Calculated properties

optB88-vdW on rev-vdW-DF2 geometries run on unmodified copper (100), ordered monolayer of the alkyne C10H18 (R-C≡CH → RCC* + ½ H2, R = octyl), 2-molecule cell, 5.26 molecules/nm² (remark: not checked against measurements) finished: reaction energy per molecule (from the uncoated surface and the gas, negative if favourable) = -1.79 eV
r2SCAN+rVV10 on rev-vdW-DF2 geometries run on OH-covered (0001) face of α-Al₂O₃ bearing 15.3 bridging OH groups per square nanometre, ordered monolayer of the silanetriol C6H8O3Si (O-H* + R-Si(OH)3 → O-Si(OH)2R* + H2O, R = phenyl), 2-molecule cell, 3.41 molecules/nm² (remark: not checked against measurements; the silanes aren't cross-linked) finished: reaction energy per molecule (from the uncoated surface and the gas, negative if favourable) = -0.53 eV
r2SCAN+rVV10 on rev-vdW-DF2 geometries run on bare (001)-oriented monoclinic HfO₂ surface, ordered monolayer of the amine C6H7N (R-NH2 → RNH2*, R = phenyl), 2-molecule cell, 3.79 molecules/nm² (remark: not checked against measurements) finished: reaction energy per molecule (from the uncoated surface and the gas, negative if favourable) = -1.84 eV